DFT results

Task: estimate the HSE06 on r2SCAN geometries result for a Zn atom (bonded to 4 O; 2.38 Å from the defect) at interstitial H (charge -1; as a hydroxyl; nearest metals Zn at 2.4 Å, Zn at 2.5 Å, Zn at 2.5 Å, Zn at 2.6 Å and Ga at 2.8 Å) in amorphous gallium-zinc oxide (1:5 Ga:Zn) (remark: such values missed their lab check; a learned potential made the glass; metals trap two of the electrons, and in HSE06 such forms are almost never as stable as charge +1; includes a lasting rearrangement of the glass; the sign means little, as η is near 1).
Answer: ⁶⁷Zn NMR quadrupolar coupling parameter C_Q -15.5 MHz

Task: estimate the HSE06 ΔSCF on r2SCAN+rVV10 geometries result for a surface O atom (bonded to 2 Si, and to Mo of the adsorbate; 2.0 Å below the adsorbate-free surface's top heavy atom) beside reacted Mo(NMe2)4 (inserted into a surface Si-O bond) on a-SiO<sub>2</sub> with F coverage of 4.1 nm⁻² (adsorbate coverage of 0.69 per nm²) (remark: its lab check passed, but had no case like this; one small patch, and a learned potential made the glass; the surface is metastable, as it has a lower form; other products may be lower).
Answer: O 1s BE (vs. E<sub>vac</sub> of the adsorbate-free surface, one-point calibration to experiment) 538.66 eV and O 1s chemical shift referenced to the substrate's own O 1s line -0.15 eV